La2Pd4AsP3 (space group #38) by DFT-r2SCAN → density of states within about 0.4 eV of the Fermi level 0.295 states/eV per atom, energy of mixing from LaPd2As2 and LaPd2P2 in the I4/mmm structure 1.441 meV/atom
Li4Zn4As3P (space group #215) by DFT-PBE → hole mass (harmonic mean over directions) 0.136 m_e, energy of mixing from LiZnP and LiZnAs in the F-43m structure 3.697 meV/atom
Al3InN4 (space group P-43m) by r2SCAN+D4 → volume 11.5 Å³/atom
TiAuAg2 (space group P4/mmm), (110) surface, 7.1 Å film by DFT-PBE → work function 4.25 eV